Computed values

| Formula | Case | Method | Remark | Result |
|---|---|---|---|---|
| low quartz (SiO₂) | tin-magnesium pair (Sn(Si)–Mg(Si)), total magnetic moment 1 μB for q = -1 and 0 μB for q = -2, metastable configuration at q = -2 | HSE06 | such energies were too low in their lab check | vertical optical emission energy, conduction band to defect, charge -1 before capture 2.82 eV; vertical photoionization energy for electron emission from charge state -2 5.64 eV; classical (Franck-Condon) emission energy for radiative hole capture at charge -2 2.18 eV; E_opt (vertical), hole photoionization to the valence band from charge -1 5.00 eV |
| Ga-Zn-O in the amorphous phase (Ga:Zn at. ratio 1:2) | Zn atom (with a share of the trapped electrons; neighbours O at 1.97, 2.02 and 2.18 Å; nearest metal Zn at 2.45 Å; 1.6 Å from the defect) at an O vacancy holding one H (charge -1; as H on metal; the missing O was bonded to 1 Ga and 3 Zn; nearest metals Zn at 1.5 Å, Zn at 1.6 Å, Zn at 1.8 Å, Zn at 2.0 Å and Zn at 3.3 Å) | LAK ΔSCF on r²SCAN geometries | not checked against measurements; a learned potential made the glass; metals trap two of the electrons, and in HSE06 such forms are almost never as stable as charge +1; without the cell's charged background, about 0.2 eV higher per unit of positive charge | ΔEB(Zn 2p) with respect to the pristine-film Zn average 0.22 eV |
| intralayer Fe interstitial in free-standing monolayer 2H-MoTe₂ | - | r²SCAN+rVV10 | such values missed their lab check | (0/-1) CTL above the VBM 1.23 eV; (0/-1) CTL below the CBM -0.05 eV; vacuum-aligned ε(0/-1) -3.85 eV |
| a 6-atom Ru cluster on Ti(0001) | lowest form found, unreacted with the surface | RPBE | the same calculation in r2SCAN+rVV10 missed its lab check; a larger cell may hold a lower, longer shape; the slab's magnetism may be an artefact | energy required to detach a single atom from the cluster onto the bare surface as an isolated adatom -0.01 eV |